Within r2SCAN meta-GGA, NiSrH₃(110) surface (space group Cmcm, orthorhombic) is found to have an IP of 1.7 eV. The (100) surface of InAlF4 (space group Pmc21) was studied in r2SCAN meta-GGA, where its IP equals 5.2 eV. Ta₂SnO₆(0001) surface (space group P3̄1m, trigonal) was studied in r2SCAN meta-GGA, where its IP equals 5.7 eV. The (001) face of copper aluminum disulfide (CuAlS₂) (space group P4̄m2, tetragonal) was studied in r2SCAN meta-GGA, where its IP equals 4.9 eV. Within r²SCAN+rVV10, Sb₃O₆B(001) surface (space group P2₁, monoclinic) is found to have an IP of 5.7 eV. Within r2SCAN meta-GGA, elpasolite FeNaK₂F₆(110) surface is found to have an IP of 6.6 eV. Within r²SCAN+rVV10, KSbP₂S₆(101̄) surface (space group P2₁, monoclinic) is found to have an IP of 6.2 eV. InLi₃P₂(221) surface (space group Cmce, orthorhombic) was studied in r2SCAN meta-GGA, where its IP equals 4.0 eV. MgTiB₂O₆(011̄2) surface (space group R3̄, rhombohedral) was studied in r2SCAN meta-GGA, where its IP equals 7.9 eV. Within r2SCAN meta-GGA, CuCaP₃(001) surface (space group P2₁2₁2₁, orthorhombic) is found to have an IP of 3.7 eV. The (110) surface of Cu(CO)(PF6) (space group P213) was studied in r²SCAN+U+rVV10, where its IP equals 7.9 eV. TiTl₅F₉(110) surface (space group Pmc2₁, orthorhombic) was studied in r2SCAN meta-GGA, where its IP equals 6.5 eV. The (102) surface of SrMgBiH (space group P4/nmm) was studied in r2SCAN meta-GGA, where its IP equals 3.7 eV. Within r2SCAN meta-GGA, alpha-sodium molybdate(100) surface is found to have an IP of 6.7 eV. The (100) surface of AlBO3 (space group C2/c) was studied in r2SCAN meta-GGA, where its IP equals 7.2 eV. ScSiS₃(0001) surface (space group R3̄, rhombohedral) was studied in r2SCAN meta-GGA, where its IP equals 6.5 eV.